{"formula": "α-cristobalite SiO2(101) with 4.9 single silanols per nm²", "case": "band of the O-H stretch of OH bonded to Al (one mode per cell) at the reacting site after the step Al-O-H* + HfCl4 → Al-O-HfCl3* + HCl (earlier: AlMe3 monomer binds at O-H and loses Me as CH4, then H2O replaces the grafted group's Me with OH, releasing CH4 (twice)), 1.6 nm² cell", "xc": "r²SCAN+rVV10", "remark": "not checked against measurements; the product may have lower forms", "out-of-plane IR intensity per cell [km/mol]": 32}
{"formula": "zirconium orthosilicate (ZrSiO₄)", "sg": "I4₁/amd, #141", "case": "F-on-O substitution, overall spin moment 0 μB when the defect charge is +1, 1 μB when it is 0", "xc": "DFT-r2SCAN", "remark": "one charge is never the lowest (negative U); from an extrapolated curve; such values missed their lab check", "relaxation energy in charge state 0, from the equilibrium geometry of charge state +1 [eV]": 0.61, "S (q = 0, from the q = +1 geometry)": 13}
{"formula": "gas-phase silylation Pt(CH3)3Cp + SiH4 → Pt(SiH3)(CH3)2Cp + CH4", "xc": "ωB97M-V//ωB97X-D3(BJ)", "Eckart tunneling correction factor for the highest transition state at 100 °C": 1, "Eckart tunneling correction factor for the highest transition state at 200 °C": 1, "Eckart tunneling correction factor for the highest transition state at 300 °C": 1, "Eckart tunneling correction factor for the highest transition state at 400 °C": 1}
{"formula": "bixbyite indium sesquioxide", "case": "Rh-on-In substitution, 6-fold O-coordinated In site, mean distance 2.18 Å, total magnetic moment 2 μB for q = +2 and 1 μB for q = +1", "xc": "DD-r²SCAN", "remark": "such values missed their lab check", "relaxation energy in charge state +2, from the equilibrium geometry of charge state +1 [eV]": 0.73, "S (q = +2, from the q = +1 geometry)": 17, "1D effective phonon energy ħΩ, charge +2, +2/+1 CCD [meV]": 35, "relaxation energy in charge state +1, from the equilibrium geometry of charge state +2 [eV]": 0.90, "S (q = +1, from the q = +2 geometry)": 21, "1D effective phonon energy ħΩ, charge +1, +2/+1 CCD [meV]": 37}
{"formula": "β-silicon nitride", "case": "Zn-on-Si substitution, charge state 0, 2 unpaired spins, defect concentration 1e20 cm⁻³, isotropic average", "xc": "r²SCAN + T-matrix and Boltzmann transport", "remark": "this method missed its lab check; leaves out scattering by the defect's spin or reorientation; may not be converged in the phonon mesh; this method makes the pure crystal's conductivity far too high; the force constants are rough; sensitive to a small gap between the defect's levels", "κ_L (300 K, defect mass perturbation only) [W/(m·K)]": 134, "κ_lat at 300 K with the defect modeled as a pure force-constant perturbation [W/(m·K)]": 85.5}
{"formula": "the reaction Ti(CH3)Cl3* → Ti(CH2)Cl3* + H* on Si-terminated C54-TiSi2(111) precovered with 8.8 CH3 per nm²", "case": "1.36 nm² cell", "xc": "harmonic transition-state theory on RPBE//rev-vdW-DF2", "remark": "the surface itself rearranges; the layer rearranges into a higher form than its reference, and a lower one may exist; may include a further rebuilding of the surface; may be too fast, as any rise to the separated fragments isn't counted", "log10 γ (reaction probability per gas-phase collision with the surface, no blocking by the layer, 300 °C)": -40.1}
{"formula": "adsorbate-free Cu(111)", "case": "Cl atom (bonded to W) of intact adsorbed WCl5, surface coverage 1.14 nm⁻²", "xc": "r²SCAN ΔSCF on r²SCAN+rVV10 geometries", "remark": "not checked against measurements; may be in another magnetic state; a charge-transfer final state, so the main line may lie higher", "BE(Cl 2p3/2) + Φ(adsorbate-free surface) − BE(Cl 2p3/2, Cl bonded to H in HCl gas) [eV]": -5.68, "electronic relaxation part of the work-function-corrected chlorine 2p3/2 XPS shift vs. Cl attached to H in HCl vapour (Φ of the adsorbate-free surface added) [eV]": -5.13}
{"formula": "amorphous GeS2", "case": "reaction S-S + HCl → S-Cl + H-S of one molecule with one S-S bond, at one 2.05 Å bond picked for a low transition state, with the attacked S bonded to 1 S and 1 Ge, and the leaving S to 1 S and 1 Ge at an angle of 100° to the bond", "xc": "r²SCAN+rVV10", "remark": "a learned potential made the glass; the highest of 2 saddles; rough, as the saddle's unstable mode wasn't resolved; the attacked bond doesn't fully break", "ZPE(TS) − ZPE(free gas) − ZPE(empty glass) [eV]": 0.07}
{"formula": "SiH₂I₂* → SiHI₂* + H* step on IrSi(011) with Si termination, axes b < a < c, and 19.1 Ir per nm² preadsorbed", "case": "cell cross-section 1.57 nm^2", "xc": "r²SCAN+rVV10//rev-vdW-DF2", "remark": "the same calculation in rev-vdW-DF2 missed its lab check on clean surfaces' barriers; the surface itself rearranges; an adsorbed state may be short-lived; the saddle has no imaginary mode on a rigid slab", "reverse reaction barrier with respect to separately adsorbed products [eV]": 2.27}
{"formula": "aqueous species Ba(NH₃)(OH)(H₂O)₅⁺", "case": "capped octahedral, spin multiplicity 1", "xc": "ωB97M-V/SMD//B3LYP-D4 with 12 explicit outer waters", "total IAO charge on the outer water molecules [e]": 0.19}
{"formula": "amorphous-phase Ga₂O₃", "case": "Ga atom (bonded to 4 O at 1.85 to 1.90 Å), defect-free, melt-quenched sample 8", "xc": "DFT-r2SCAN", "remark": "such values missed their lab check; a learned potential made the glass", "nuclear quadrupole coupling constant C_Q of ⁷¹Ga [MHz]": -10.5, "EFG tensor asymmetry": 0.83}
{"formula": "a-InGaO (In:Ga = 1:2)", "case": "Ga atom (bonded to 5 O at 1.89 to 2.13 Å), defect-free, melt-quenched sample 5", "xc": "HSE06 on r²SCAN geometries", "remark": "such values missed their lab check; a learned potential made the glass", "nuclear quadrupole coupling constant C_Q of ⁷¹Ga [MHz]": -14.2}